Computed values

WReO6 (P4/mmm, tetragonal), at 9 gigapascals; PBE; relative change in volume ΔV/V_0: -3.463 %
CoNiAl2 (P4/mmm, tetragonal), at 3 gigapascals; PBEsol; relative change in volume ΔV/V_0: -1.581 %
ScAuGe (P6_3mc, hexagonal), at 15 gigapascals; r2SCAN; relative change in volume ΔV/V_0: -10.12 %
Pb2Ti2P3Cl3 (P-6m2, hexagonal), at 1.5 gigapascals; PBE; relative change in volume ΔV/V_0: -3.147 %